First-principles data

Q: What does r2SCAN meta-GGA give for Ni on amorphous HfSiO4 (remark: a learned potential made the glass)?
A: The work function Φ of the detached electrode is 4.39 eV and the unrelaxed work of separation is 1.09 J/m2.

Q: What does r2SCAN meta-GGA give for NbTl on amorphous Al2O3 (remark: a learned potential made the glass)?
A: The work function Φ of the detached electrode is 3.76 eV and the unrelaxed work of separation is 0.475 J/m2.

Q: What does r2SCAN meta-GGA give for the a-HfO$_2$–La$_3$Ni interface (remark: a learned potential made the glass)?
A: The work function Φ of the detached electrode is 2.67 eV.

Task: estimate the r2SCAN meta-GGA result for the a-ZrO$_2$–Nb$_3$Hf interface (remark: a learned potential made the glass).
Answer: work function Φ of the detached electrode 3.74 eV and unrelaxed work of separation 3.58 J/m2

Q: What does r2SCAN meta-GGA give for the a-Al$_2$O$_3$–Al$_3$Pb interface (remark: a learned potential made the glass)?
A: The work function Φ of the detached electrode is 4.04 eV and the unrelaxed work of separation is 1.12 J/m2.

Task: estimate the r2SCAN meta-GGA result for the a-Al$_2$O$_3$–NiTc interface (remark: a learned potential made the glass).
Answer: work function Φ of the detached electrode 4.47 eV and unrelaxed work of separation 1.73 J/m2

Q: What does r2SCAN meta-GGA give for the a-ZrO$_2$–AlMo interface (remark: a learned potential made the glass)?
A: The work function Φ of the detached electrode is 4.16 eV and the unrelaxed work of separation is 2.47 J/m2.

Q: What does r2SCAN meta-GGA give for the a-ZrO$_2$–AuBa interface (remark: a learned potential made the glass)?
A: The work function Φ of the detached electrode is 2.41 eV and the unrelaxed work of separation is 2.02 J/m2.

Q: What does r2SCAN meta-GGA give for the a-HfO$_2$–Ba$_3$Zr interface (remark: a learned potential made the glass)?
A: The work function Φ of the detached electrode is 2.41 eV.

Task: estimate the r2SCAN meta-GGA result for TaSi on amorphous HfO2 (remark: a learned potential made the glass).
Answer: work function Φ of the detached electrode 4.23 eV and unrelaxed work of separation 1.83 J/m2

Task: estimate the r2SCAN meta-GGA result for the a-HfO$_2$–Ti$_3$W interface (remark: a learned potential made the glass).
Answer: work function Φ of the detached electrode 3.61 eV and unrelaxed work of separation 3.88 J/m2

Q: What does r2SCAN meta-GGA give for the a-Al$_2$O$_3$–W$_3$Rh interface (remark: a learned potential made the glass)?
A: The work function Φ of the detached electrode is 4.43 eV and the unrelaxed work of separation is 2.17 J/m2.

Q: What does r2SCAN meta-GGA give for the a-Al$_2$O$_3$–NiZn interface (remark: a learned potential made the glass)?
A: The work function Φ of the detached electrode is 4.12 eV and the unrelaxed work of separation is 1.01 J/m2.

Q: What does r2SCAN meta-GGA give for the a-HfO$_2$–Sn$_3$Ba interface (remark: a learned potential made the glass)?
A: The work function Φ of the detached electrode is 2.35 eV and the unrelaxed work of separation is 1.42 J/m2.

Q: What does r2SCAN meta-GGA give for the a-Al$_2$O$_3$–W$_3$Sn interface (remark: a learned potential made the glass)?
A: The work function Φ of the detached electrode is 4.47 eV and the unrelaxed work of separation is 0.614 J/m2.

Q: What does r2SCAN meta-GGA give for the a-ZrO$_2$–PbTa interface (remark: a learned potential made the glass)?
A: The work function Φ of the detached electrode is 4.08 eV and the unrelaxed work of separation is 0.416 J/m2.

Q: What does r2SCAN meta-GGA give for the a-Al$_2$O$_3$–Be interface (remark: a learned potential made the glass)?
A: The work function Φ of the detached electrode is 4.17 eV and the unrelaxed work of separation is 2.41 J/m2.

Q: What does r2SCAN meta-GGA give for the a-Al$_2$O$_3$–Zn$_3$Al interface (remark: a learned potential made the glass)?
A: The work function Φ of the detached electrode is 4.18 eV and the unrelaxed work of separation is 0.865 J/m2.

Q: What does r2SCAN meta-GGA give for Mo3Ga on amorphous HfO2 (remark: a learned potential made the glass)?
A: The work function Φ of the detached electrode is 4.13 eV and the unrelaxed work of separation is 1.69 J/m2.

Q: What does r2SCAN meta-GGA give for the a-ZrO$_2$–AgTc interface (remark: a learned potential made the glass)?
A: The work function Φ of the detached electrode is 4.06 eV and the unrelaxed work of separation is 0.624 J/m2.

Q: What does r2SCAN meta-GGA give for the a-HfO$_2$–Cr$_3$Rh interface (remark: a learned potential made the glass)?
A: The work function Φ of the detached electrode is 4.10 eV and the unrelaxed work of separation is 2.68 J/m2.

Task: estimate the r2SCAN meta-GGA result for the a-ZrO$_2$–OsPt interface (remark: a learned potential made the glass).
Answer: work function Φ of the detached electrode 5.11 eV and unrelaxed work of separation 1.89 J/m2

Task: estimate the r2SCAN meta-GGA result for the a-HfO$_2$–Ir$_3$Ta interface (remark: a learned potential made the glass).
Answer: work function Φ of the detached electrode 4.59 eV and unrelaxed work of separation 2.48 J/m2

Q: What does r2SCAN meta-GGA give for Sr3Co on amorphous HfSiO4 (remark: a learned potential made the glass)?
A: The work function Φ of the detached electrode is 2.54 eV.

Task: estimate the r2SCAN meta-GGA result for the a-ZrO$_2$–Pt$_3$Be interface (remark: a learned potential made the glass).
Answer: work function Φ of the detached electrode 4.99 eV and unrelaxed work of separation 2.05 J/m2

Q: What does r2SCAN meta-GGA give for the a-Al$_2$O$_3$–Ni$_3$Zr interface (remark: a learned potential made the glass)?
A: The work function Φ of the detached electrode is 3.65 eV and the unrelaxed work of separation is 2.11 J/m2.

Task: estimate the r2SCAN meta-GGA result for the a-HfO$_2$–ScY interface (remark: a learned potential made the glass).
Answer: work function Φ of the detached electrode 3.06 eV and unrelaxed work of separation 3.89 J/m2

Task: estimate the r2SCAN meta-GGA result for the a-HfO$_2$–Lu$_3$Ta interface (remark: a learned potential made the glass).
Answer: work function Φ of the detached electrode 3.07 eV and unrelaxed work of separation 3.94 J/m2

Task: estimate the r2SCAN meta-GGA result for the a-HfO$_2$–InRu interface (remark: a learned potential made the glass).
Answer: work function Φ of the detached electrode 4.15 eV and unrelaxed work of separation 0.661 J/m2

Q: What does r2SCAN meta-GGA give for HfW on amorphous Al2O3 (remark: a learned potential made the glass)?
A: The work function Φ of the detached electrode is 3.50 eV and the unrelaxed work of separation is 3.59 J/m2.

Task: estimate the r2SCAN meta-GGA result for Ta3W on amorphous ZrO2 (remark: a learned potential made the glass).
Answer: work function Φ of the detached electrode 4.02 eV and unrelaxed work of separation 3.68 J/m2

Q: What does r2SCAN meta-GGA give for the a-ZrO$_2$–Ti$_3$Co interface (remark: a learned potential made the glass)?
A: The work function Φ of the detached electrode is 3.63 eV and the unrelaxed work of separation is 4.13 J/m2.